First-principles data

formula; symmetry; method; calculated Eg^dir [eV]
rhombohedral aluminum indium oxide AlInO3; R-3c; revPBE+D3(BJ); 2.058